crystal; space group; method; result
Ti3GeO; Cmcm; r²SCAN; "unscreened intraband plasma energy 2.92 eV; minimum unscreened plasma energy over polarizations 2.20 eV; lowest bulk plasmon energy 17.51 eV; localised surface plasmon Q factor (−ε_1/ε_2) for 633 nm light 0.05; total solar absorptance of an opaque surface 43 %; light transmittance τ_v of a 10 nm layer 24 %"
NpBiCl6; R-3; r2SCAN+rVV10 shifted to the HSE06 gap; "photon energy hν at the 1 per micron onset of direct absorption 3.01 eV; calculated excess of the optical onset over the energy gap 0.12 eV; photon energy hν at the 10 per micron onset of direct absorption 3.16 eV; direct absorption coefficient at 589 nm 0.00 per μm; ideal solar cell efficiency η (thickness L = 0.5 μm, direct absorption) 4.2 %"
Ba8RhP3Cl4; R-3m; r2SCAN+SOC; "valence-band spin splitting 0.00 meV; α (VB spin splitting) 0.00 eV Å; magnitude of the conduction-band spin splitting 0.00 meV; conduction-band spin-splitting coefficient α 0.00 eV Å"
RhCaBa2; Immm; r2SCAN+rVV10; inverse volume compressibility 12.9 GPa
Al2Pt2NiCoTi2; P-4m2; r²SCAN; "number of electrons in occupied 5d states per Pt atom 8.9; occupied Pt 5d band center relative to the Fermi level -4.78 eV; number of electrons in occupied 3p states per Al atom 2.6; occupied Al 3p band center relative to the Fermi level -4.05 eV"
EuAl4; I4/mmm; r²SCAN; average volume per atom 21.0 Å³/atom
ReNaBr6; C2/m; r2SCAN+rVV10; "Re-projected spin moment magnitude from a calculation with spin-orbit coupling 1.34 Bohr magnetons; total spin mag. moment incl. SO coupling 1.95 μB per formula unit"
Au2LaSr; Amm2; r²SCAN; "principal component of the electric field gradient at the strontium site -2.22 ×10²¹ V/m²; EFG asymmetry (Sr) 0.43; Sr NQCC (absolute value) 16.3 MHz; maximum strontium nuclear quadrupole resonance (NQR) frequency 2.68 MHz; principal component of the electric field gradient at the lanthanum site 2.80 ×10²¹ V/m²; EFG asymmetry (La) 0.94"
BeKH3; P21/c; r²SCAN; average volume per atom 13.5 Å³/atom
Zn2AcSr; Fm-3m; r²SCAN; "unscreened intraband plasma energy 4.58 eV; lowest bulk plasmon energy 10.56 eV; localised surface plasmon Q factor (−ε_1/ε_2) for 633 nm light 0.22; total solar absorptance of an opaque surface 35 %; light transmittance τ_v of a 10 nm layer 21 %; average interband ε₂ between 800 and 2500 nm 34"
InYTeSe; R3m; r2SCAN+SOC; "valence-band spin splitting 0.00 meV; α (VB spin splitting) 0.10 eV Å; magnitude of the conduction-band spin splitting 0.00 meV; conduction-band spin-splitting coefficient α 0.06 eV Å"
Mn3VZr2; R-3m; r²SCAN; "ε″ (interband, 0.5 eV) 67; ε″ (interband, 0.75 eV) 43; ε″ (interband, 1 eV) 33; ε″ (interband, 1.25 eV) 29; ε″ (interband, 1.5 eV) 25; ε″ (interband, 2 eV) 22"
FrCr(CO3)2; R-3; r2SCAN+U; CBM effective mass 3.90 mₑ
Ir2Rh; P-3m1; r²SCAN; "number of electrons in occupied 4d states per Rh atom 8.2; occupied Rh 4d band center relative to the Fermi level -3.24 eV; number of electrons in occupied 5d states per Ir atom 7.8; occupied Ir 5d band center relative to the Fermi level -3.93 eV"
CoZnAg2F6; P21/c; r2SCAN+U; CBM effective mass 0.46 mₑ
Co5Zr4Y; P4/mmm; r²SCAN; "nearest-neighbour Zr–Co distance 2.70 angstrom; nearest-neighbour Y–Co distance 2.97 angstrom"
Y11Ir5O28; P1; r²SCAN; "average net Bader charge per Y atom 2.25 e; average net Bader charge per Ir atom 1.98 e; average net Bader charge per O atom -1.24 e"
ZnPd4CaSb2; R-3m; r²SCAN; "Zn NQCC (absolute value) 2.36 MHz; maximum zinc nuclear quadrupole resonance (NQR) frequency 0.709 MHz; principal component of the electric field gradient at the antimony site 3.41 ×10²¹ V/m²; EFG asymmetry (Sb) 0.00; Sb NQCC (absolute value) 44.8 MHz; maximum antimony nuclear quadrupole resonance (NQR) frequency 13.4 MHz"
NbTa2Ti5; Fmm2; r²SCAN; E_f 0.10 eV atom⁻¹
δ-HgTi3; -; r²SCAN; "perceptual lightness L* 77; CIELAB red-green coordinate a* 6; colour coordinate b* 8; chroma (C*_ab) 10"
PtCo2Sc3; P4/mmm; r²SCAN; E_f -0.67 eV atom⁻¹
ScHf2Pt9; P4/mmm; r²SCAN; "plasma energy 3.27 eV; RMS Fermi velocity 4.55 ×10⁵ m/s; product of resistivity and mean free path 24.8 ×10⁻¹⁶ Ω m²; plasma frequency along the direction where it is lowest 3.12 eV; largest intraband plasma frequency 3.34 eV; electrical resistivity times electron mean free path (ρ·λ) for transport along the best axis 24.5 ×10⁻¹⁶ Ω m²"
FeTlRb2O4; I-4; r2SCAN+U; largest on-site spin moment (sphere-integrated) 3.74 Bohr magnetons
ordered VTe0.5Se1.5; Pm; r2SCAN+rVV10; "number of electrons in occupied 3d states per V atom 3.8; occupied V 3d band center relative to the Fermi level -2.15 eV; number of electrons in occupied 5s states per Te atom 1.9; occupied Te 5s band center relative to the Fermi level -11.09 eV; number of electrons in occupied 5p states per Te atom 4.2; occupied Te 5p band center relative to the Fermi level -2.67 eV"
PuNpS3; Pnma; r²SCAN; "number of electrons in occupied 6d states per Np atom 2.0; number of electrons in occupied 5f states per Np atom 4.1; occupied Np 5f band center relative to the Fermi level -0.74 eV; number of electrons in occupied 6d states per Pu atom 2.0; number of electrons in occupied 5f states per Pu atom 5.3; occupied Pu 5f band center relative to the Fermi level -1.12 eV"
Ce2LaNa3S6; C2/m; r2SCAN+rVV10; magnetisation μ_0M 0.079 T
RhTi2N; R-3m; r²SCAN; E_f -1.29 eV atom⁻¹
Ag3CsS2; C2/m; r²SCAN; "Pugh's ratio B/G 2.69; longitudinal acoustic velocity 3.02 km/s; S-wave velocity V_S 1.50 km/s; average elastic wave velocity v_m 1.69 km/s; characteristic Debye temperature Θ 173 K; amorphous limit of the lattice thermal conductivity 0.40 W/m-K"
CrCoNiGa; F-43m; r²SCAN; total magnetic moment per atom 1.01 Bohr magnetons per atom
RaAgAmS3; C2/m; r2SCAN+rVV10; "Am-projected spin moment magnitude from a calculation with spin-orbit coupling 5.68 Bohr magnetons; total spin mag. moment incl. SO coupling 5.85 μB per formula unit"
Pt3Ir2La8; C2/m; r²SCAN; "average volume of lanthanum atoms by Bader partitioning 31.1 Å3; average volume of iridium atoms by Bader partitioning 35.7 Å3; average volume of platinum atoms by Bader partitioning 35.0 Å3"
Ni2PbF6; P-31m; r2SCAN+U; "nearest-neighbour Ni–F distance 2.01 angstrom; nearest-neighbour Pb–F distance 2.47 angstrom"